{"compound": "acetone adsorbed on bare NiAl(110)", "system": "not dissociated, surface concentration 1.08E14 cm-2", "method": "rev-vdW-DF2", "shortest adsorbate–surface C–Ni distance [Å]": 1.98}
{"compound": "Si3N4 in the amorphous state", "system": "reaction Si-N + NH3 → Si-NH2 + H-N of one molecule with one Si-N bond, one typical bond, r = 1.74 Å, θ(Si–N–Si) = 109°/130° to it, nearest neighbors of attacked Si: 4 N, of leaving N: 3 Si", "method": "rev-vdW-DF2 on r2SCAN+rVV10 geometries", "remark": "not checked against measurements; a learned potential made the glass; other bonds change too", "relative energy ΔE of the reactant complex (free gas + empty glass = 0) [eV]": 1.38}
{"compound": "amorphous In-Ga-O with In:Ga = 1:2", "system": "O atom (bonded to 3 Ga at 1.87 to 1.94 Å), pristine structure from quench run 2", "method": "r2SCAN with semicore states", "remark": "such values missed their lab check; a learned potential made the glass", "¹⁷O C_Q [MHz]": 4.89}
{"compound": "decomposition of adsorbed MoO(HCl)(NH2)Cl to adsorbed MoO(NH2)Cl and HCl over the Mo/N-terminated (001) surface of β-Mo2N", "method": "harmonic transition-state theory on optB88-vdW//rev-vdW-DF2", "remark": "the same calculation in rev-vdW-DF2 missed its lab check on barriers", "base-10 logarithm of the forward reaction rate constant in s⁻¹ at 200 °C": 9.9, "base-10 logarithm of the forward reaction rate constant in s⁻¹ at 300 °C": 10.3, "base-10 logarithm of the forward reaction rate constant in s⁻¹ at 400 °C": 10.7, "log10 of the site-normalized backward rate constant in s⁻¹ at unit coverages, 300 °C": 7.7}
{"compound": "perovskite polymorph of SrTiO3", "system": "(110) film at -1% biaxial strain, space group Imm2, pseudocubic axes a ≤ b", "method": "PBEsol on r2SCAN+rVV10 geometries", "remark": "not checked against measurements", "a-axis Born effective charge averaged over the Sr atoms [e]": 2.55, "avg. Sr Born effective charge (BEC, bb component) [e]": 2.55, "mean cc component of the Born effective charge tensor of Sr [e]": 2.52, "a-axis Born effective charge averaged over the Ti atoms [e]": 7.23, "avg. Ti Born effective charge (BEC, bb component) [e]": 7.23, "mean cc component of the Born effective charge tensor of Ti [e]": 7.33}
{"compound": "diamond (C)", "system": "Ge-H pair (Ge_C–H_i), charge +1, atom: Ge with 4 C at 1.77 to 1.79 Å, part of the defect", "method": "HSE06 ΔSCF on r2SCAN geometries", "remark": "such values missed their lab check", "Ge 2p core-level shift with respect to Ge_C in the 0 charge state [eV]": 0.95}
{"compound": "Ti-doped polar orthorhombic ZrO2 (Pca2₁) with Ti on 6.25% of cation sites", "system": "(111) film, ε_xx = ε_yy = +1%, single SQS cell (Zr30Ti2O64)", "method": "r2SCAN+rVV10", "cell volume normalized per cation site [Å^3]": 34.01, "mean displacement of the anions along the polar axis from the cubic fluorite positions [Å]": 0.261, "σ_∥ (mean in-plane stress, tensile positive) [GPa]": 2.6}
{"compound": "mixed H/Cl-terminated Si(100)-(2×1), made from the one-H-per-dimer-atom surface by replacing 0.8 H per nm² with Cl", "system": "reaction H(surface) + 1/2 Cl2(g) → Cl(surface) + 1/2 H2(g), in-plane supercell area: 1.18 nm2", "method": "r2SCAN+rVV10", "remark": "this method missed its lab check on metals", "average ΔE of reaction over the coverage range from zero to the present coverage [eV]": -1.81}
{"compound": "antiparallel bilayer of HfSe2 on GaSe sliding from AbbA BaC to AbbA CbA stacking", "system": "sites labeled bottom to top, uppercase for anions and lowercase for cations, strained to the same lattice parameter", "method": "DFT-LDA", "remark": "not checked against measurements", "lattice parameter [Å]": 3.691, "change in the electrostatic potential step (top vacuum minus bottom vacuum) [mV]": -57.9, "reversible 2D polarisation P_⊥ (half the absolute change in perpendicular dipole moment per unit area) [pC/m]": 0.256, "sliding barrier (out of AbbA CbA stacking) [meV per unit cell]": 29.32, "sliding barrier per area (out of AbbA CbA stacking) [meV/Å²]": 2.485, "sliding barrier (out of AbbA BaC stacking) [meV per unit cell]": 5.27}
{"compound": "α-cristobalite SiO2(101) surface with 4.9 single silanol groups/nm²", "system": "reaction O-H* + Si2Cl6 → O-SiCl3* + SiHCl3 (first ligand exchange; SiCl3 = trichlorosilyl), computational cell spanning 1.63 nm^2", "method": "HSE06-D3(BJ)//r2SCAN+rVV10", "slab LUMO energy relative to vacuum after the reaction step (any gaseous product removed) [eV]": -1.38}
{"compound": "gaseous PhCHO⁻", "system": "doublet, anion of: benzaldehyde", "method": "ωB97X-D3(BJ)", "highest integrated spin density on one CH moiety (Hirshfeld partitioning)": 0.22, "Hirshfeld spin population of the carbon atom with no attached hydrogen": 0.10}
{"compound": "Janus MoSSe homobilayer with atomic sequence Se-Mo-S-S-Mo-Se and stacking sequence AbA BcB from bottom to top", "system": "anions in capital letters, lowest plane first, gate-doped equally from both sides, carrier distribution at 300 K, atoms not allowed to move, steps give the vacuum over the slab relative to that under it, both extrapolated to the plane equidistant from the topmost and bottommost atoms", "method": "rev-vdW-DF2 with spin-orbit coupling", "remark": "the same calculation in r2SCAN+rVV10 missed its lab check", "potential step at an electron density of 3×10¹³ cm⁻² [mV]": -27.9}
{"compound": "Si2N2O", "space_group": "Cmc2_1", "system": "Al substitutional on Si, charge +1, spin 1, about C1 symmetry, nucleus: Al with 1 O at 1.67 Å and 3 N at 1.79 to 1.90 Å, part of the defect, 1.88 Å from the atom with the most spin", "method": "HSE06 hybrid DFT", "Voronoi spin population of the atom [electrons]": -0.008, "s contribution to the site's PAW-sphere spin magnetisation [electrons]": -0.005, "local p-channel spin population (PAW-sphere projection) [electrons]": -0.011, "d-orbital spin population in the atom's PAW sphere [electrons]": 0.002}
{"compound": "the gas-phase dissociative electron attachment e⁻ + FeCp(SiH3)(CO) → FeCp(CO)⁻ + SiH3", "method": "ωB97M-V//ωB97X-D3(BJ)", "remark": "not checked against measurements; spin-contaminated", "minimum energy thermochemically required for the reaction at 0 K [eV]": 1.48}
{"compound": "bare TiO2 anatase (001) surface", "method": "r2SCAN on r2SCAN+rVV10 geometries", "remark": "the real surface's full reconstruction is left out", "surface-normal component of the clamped-ion dielectric tensor at the center of a thin slab": 5.8}
{"compound": "isolated N atom on pristine W2N(001) (tetragonal, prototype β-Mo2N)", "method": "rev-vdW-DF2", "remark": "not checked against measurements; the surface is metastable, as it has a lower form; one such structure, met by chance", "E_ad from the free atom, after surface incorporation or rearrangement [eV]": -6.164}